Calculated properties

formula & space group & theory & result & measured \\
\hline
orthorhombic BaMgSi & Cmc2$_1$ & r2SCAN & density ρ 3.68 g/cm3; energy above the convex hull of competing phases 100 meV/atom; E$_{coh}$ 3.18 eV/atom & BaMgSi (anti-PbFCl type, P4/nmm): density = 3.81 g/cm³ (directly measured density) \\
hexagonal HfRe$_2$ & P6$_3$/mmc & PBEsol & density ρ 18.09 g/cm3; DOS at E$_F$ 0.74 per eV per atom & - \\
cubic Ti$_6$InSb & Pm$\bar{3}$ & PBE & density ρ 6.05 g/cm3; energy above the convex hull of competing phases 7 meV/atom; E$_{coh}$ 4.84 eV/atom; DOS at E$_F$ 1.68 per eV per atom & - \\
triclinic K$_{13}$Fe$_4$O$_{17}$ & P1 & r2SCAN+U & density ρ 2.69 g/cm3; energy above the convex hull of competing phases 38 meV/atom & - \\
monoclinic Li$_2$LuScO$_4$ & P2$_1$/m & r2SCAN & density ρ 5.66 g/cm3; energy above the convex hull of competing phases 27 meV/atom; E$_{coh}$ 6.05 eV/atom & - \\
BaFeCu5P2 & P4/mmm & r2SCAN+rVV10 & density ρ 6.58 g/cm3; energy above the convex hull of competing phases 55 meV/atom; E$_{coh}$ 4.24 eV/atom; DOS at E$_F$ 0.22 per eV per atom & - \\
LiCl·6H2O & C2 & r2SCAN & density ρ 1.61 g/cm3; energy above the convex hull of competing phases 32 meV/atom; E$_{coh}$ 3.52 eV/atom & - \\
tetragonal Sc$_2$CoIn & P4/mmm & PBEsol & density ρ 6.01 g/cm3; DOS at E$_F$ 0.46 per eV per atom & - \\
trigonal CaBe$_2$As$_2$ & P$\bar{3}$m1 & r2SCAN & density ρ 3.92 g/cm3; E$_{coh}$ 3.84 eV/atom & - \\
orthorhombic Mn$_6$PtAu$_2$ & Immm & r2SCAN & density ρ 11.05 g/cm3; energy above the convex hull of competing phases 8 meV/atom; E$_{coh}$ 3.95 eV/atom; DOS at E$_F$ 0.46 per eV per atom & - \\
tetragonal AgGdSe$_2$ & I4$_1$md & r2SCAN & density ρ 6.97 g/cm3; E$_{coh}$ 4.36 eV/atom & AgGdSe2 (tetragonal, AgYbS2 type, I41md): density = 7.03 g/cm³ (X-ray) \\
tetragonal CsZnSbTe & P4/nmm & PBE & density ρ 4.90 g/cm3; energy above the convex hull of competing phases 205 meV/atom; E$_{coh}$ 2.12 eV/atom; DOS at E$_F$ 0.33 per eV per atom & - \\
orthorhombic CaBeF$_4$ & Cmcm & PBE & density ρ 2.47 g/cm3; energy above the convex hull of competing phases 8 meV/atom; E$_{coh}$ 5.29 eV/atom & - \\
Tb2O2S & P-3m1 & r2SCAN & density ρ 7.62 g/cm3; energy above the convex hull of competing phases -118 meV/atom & density = 7.56 g/cm³ (X-ray) \\
triclinic LiCaZr$_2$F$_{11}$ & P1 & r2SCAN & density ρ 3.39 g/cm3; E$_{coh}$ 5.61 eV/atom & - \\
rhombohedral Ca$_3$HfTe$_2$Br$_6$ & R$\bar{3}$m & r2SCAN+rVV10 & density ρ 4.47 g/cm3; energy above the convex hull of competing phases 15 meV/atom; E$_{coh}$ 4.22 eV/atom & - \\
cubic Os$_3$Sn$_7$ & Im$\bar{3}$m & PBE & density ρ 10.84 g/cm3; energy above the convex hull of competing phases 43 meV/atom; E$_{coh}$ 4.70 eV/atom; DOS at E$_F$ 0.58 per eV per atom & - \\
cubic MgMnZn$_2$ & Fm$\bar{3}$m & r2SCAN & density ρ 5.67 g/cm3; E$_{coh}$ 2.06 eV/atom; DOS at E$_F$ 0.336 per eV per atom & - \\
monoclinic NaMoSi$_2$O$_6$ & C2/c & r2SCAN & density ρ 4.07 g/cm3; energy above the convex hull of competing phases 16 meV/atom; E$_{coh}$ 5.90 eV/atom & - \\
orthorhombic ZrCoAl & Cmcm & r2SCAN & density ρ 6.31 g/cm3; energy above the convex hull of competing phases 86 meV/atom; E$_{coh}$ 5.11 eV/atom; DOS at E$_F$ 0.75 per eV per atom & - \\
hexagonal La$_2$ZnGe$_3$ & P6/mmm & r2SCAN & density ρ 6.69 g/cm3; energy above the convex hull of competing phases 28 meV/atom; E$_{coh}$ 4.27 eV/atom; DOS at E$_F$ 0.35 per eV per atom & - \\
orthorhombic Cs$_2$NiO$_3$ & Cmcm & r2SCAN+rVV10 & density ρ 5.62 g/cm3; E$_{coh}$ 3.74 eV/atom & - \\
rhombohedral NaGdO$_2$ & R$\bar{3}$m & PBE & density ρ 5.98 g/cm3; energy above the convex hull of competing phases 14 meV/atom; E$_{coh}$ 5.46 eV/atom & - \\
rhombohedral MgTiNi$_2$Sb$_2$ & R3m & PBE & density ρ 6.62 g/cm3; energy above the convex hull of competing phases -90 meV/atom; E$_{coh}$ 4.15 eV/atom & - \\